First-principles data

Q: What does DFT-PBEsol give for Ta4InC3 in P63/mmc?
A: The heat of formation is -0.60 eV per atom.

Q: What does DFT-r2SCAN give for a neutral Sr interstitial (Sr_i) in Ba2SrPd9 in C2/m (36-site supercell)?
A: The largest displacement of a host atom is 1.356 angstrom.

Q: What does DFT-HSE06 give for the (010) surface of Pt6NiZn2 in Fmmm (11.2 Å film) (remark: doubtful: it includes the strain energy of another functional's geometry)?
A: The surface formation energy is 1.19 J m-2.

Q: What does DFT-PBEsol give for Co11Pb4Si in Pm-3m?
A: The G_VRH is 26.37 GPa, the Young's modulus E in the Hill approximation is 75.07 GPa, the C11 is 187.6 GPa, the C12 is 151.8 GPa, the C44 is 34.20 GPa and the Γ-point frequency of the computational cell's topmost phonon branch is 260.4 cm⁻¹.

Task: estimate the DFT-r2SCAN result for neutral H at an interstitial site (H_i) in BaMnPF in P4/nmm (32-atom cell, chemical potentials of the pure elements) (remark: doubtful).
Answer: defect formation energy 0.36 eV

Task: estimate the PBEsol+SOC result for a Ta substitutional on U (TaU) in KU2Se6 in Immm (doped with 25% tantalum).
Answer: density of electronic states g(E) within roughly 0.4 eV on either side of the Fermi level 1.009 states/eV per atom, total magnetic moment per cell 4.862 Bohr magnetons, largest atomic spin magnetic moment 1.517 Bohr magnetons and maximum absolute m_orb over all atomic sites 2.117 Bohr magnetons

Q: What does HSE12 give for Ta5W4Pt in P4/mmm?
A: The density of electronic states g(E) within roughly 0.2 eV on either side of the Fermi level is 0.473 states/eV per atom.

Task: estimate the DFT (LDA) result for the (100) facet of indium orthophosphate in I-4 (slab thickness = 7.8 Å).
Answer: IP 8.53 eV